Calculated properties

1. InGaZnO₄ quenched into the amorphous state at 270 K ps⁻¹, O atom (bonded to 1 Ga and 2 Zn at 1.83 to 1.92 Å), defect-free, quenched sample 1: r²SCAN (remark: such values missed their lab check; a learned potential made the glass) ¹⁷O QCC (C_Q) 4.83 MHz, EFG asymmetry parameter η 0.64